DFT results

Q: What does r²SCAN+rVV10 with HSE06 band edges give for the zinc sulfide (110) [F-43m]/sodium bromide (100) [Fm-3m] interface?
A: The VBM of ZnS relative to NaBr is 0.556 eV and the CBM of ZnS relative to NaBr is -1.38 eV.

Q: What does r²SCAN+rVV10 with HSE06 band edges give for the BaHfN<sub>2</sub>(001) [P4/nmm]/PZT 50/50 (110) [I4mm] [perovskite (100)] interface?
A: The VBM of BaHfN<sub>2</sub> relative to Pb<sub>2</sub>ZrTiO<sub>6</sub> is 0.749 eV.

Q: What does HSE06 + SOC give for the zinc oxide–Mg<sub>0.375</sub>Zn<sub>0.625</sub>O heterointerface, pseudomorphic on Mg<sub>0.375</sub>Zn<sub>0.625</sub>O(0001)?
A: The CBM of Mg<sub>0.375</sub>Zn<sub>0.625</sub>O relative to ZnO is 0.503 eV, the computed bandgap of ZnO is 2.47 eV and the computed bandgap of Mg<sub>0.375</sub>Zn<sub>0.625</sub>O is 3.34 eV.

Q: What does r²SCAN+rVV10 with HSE06 band edges give for C2/c K2PaF7(20-1) on P42/mnm SnO2(110), fit 2?
A: The VBM of K<sub>2</sub>PaF<sub>7</sub> relative to SnO<sub>2</sub> is -3.73 eV and the CBM of K<sub>2</sub>PaF<sub>7</sub> relative to SnO<sub>2</sub> is -0.663 eV.

Q: What does r²SCAN+rVV10 give for a germanium telluride (110) [Fm-3m]/tribarium silicate (112) [I4/mcm] stack?
A: The W<sub>sep</sub> is 0.547 J/m^2, the closest atomic contact across the interface is 1.85 angstrom and the dipole-induced potential shift at the interface is 2.15 eV.

Task: estimate the r²SCAN+rVV10 with HSE06 band edges result for P21212 Pd7Se4(100) on I-42m Cu2WS4(001) (remark: this method failed a lab check: a barrier's change between two metals on one substrate).
Answer: n-SBH 0.714 eV and p-SBH 1.59 eV

Task: estimate the r²SCAN+rVV10 result for a silver(111) [Fm-3m]/strontium hydride (100) [Pnma] stack, coincidence cell 2.
Answer: closest atomic contact across the interface 1.86 angstrom and dipole-induced potential shift at the interface 1.47 eV

Task: estimate the r²SCAN+rVV10 result for a lead chlorofluoride (001) [P4/nmm]/magnesium oxide (100) [Fm-3m] stack.
Answer: W<sub>sep</sub> 0.351 J/m^2, closest atomic contact across the interface 2.83 angstrom and dipole-induced potential shift at the interface -0.0576 eV